DFT results

| Crystal | Space group | Case | Method | Remark | Electron effective mass [m0] | expt. |
|---|---|---|---|---|---|---|
| trigonal Mg2CdO3 | No. 164 | - | HSE06 with spin-orbit coupling where it matters, over all directions | - | 0.34 | - |
| LiBiTiO4 | P21/c | - | r²SCAN+rVV10 | - | 1.03 | - |
| CdSb2O4 | P42/mbc | - | r²SCAN | - | 0.96 | - |
| CaC2-III | C2/m | - | r²SCAN, without spin-orbit coupling, over all directions | - | 0.52 | - |
| rock-salt SrO | No. 225 | - | HSE06 with spin-orbit coupling where it matters, over all directions | - | 0.52 | electron mass = 0.77 m_e (polaron, Hall mobility) |
| rhombohedral Pb2HfSnO6 | No. 146 | - | r²SCAN | - | 0.39 | - |
| monoclinic IrSiS | No. 14 | - | r²SCAN, without spin-orbit coupling, over all directions | - | 0.98 | - |
| trigonal Cu18MnIn9Ga7HfO36 | No. 156 | - | r²SCAN, without spin-orbit coupling, over all directions | - | 0.52 | - |
| alpha-Ag3VO4 | - | - | r²SCAN+rVV10 | - | 1.61 | - |
| rock-salt NaH | - | - | r²SCAN+rVV10 | - | 0.48 | - |
| orthorhombic ZnBeSi2N4 | No. 31 | - | HSE06 with spin-orbit coupling where it matters | - | 0.46 | - |
| monoclinic Ga4Al2O9 | No. 12 | carriers: electrons | HSE06 with spin-orbit coupling where it matters, over all directions | - | 0.38 | - |
| orthorhombic Li2SiSe2S | No. 36 | - | r²SCAN, without spin-orbit coupling, over all directions | - | 0.63 | - |
| tetragonal Cs3AuI2 | No. 123 | - | r²SCAN+rVV10 | - | 0.68 | - |
| NaLi5MgTe4 | Cmcm | - | r²SCAN+rVV10 | - | 0.37 | - |
| SrNd2Al2O7 | I4/mmm | - | HSE06 with spin-orbit coupling where it matters, over all directions | without spin-orbit coupling | 0.59 | - |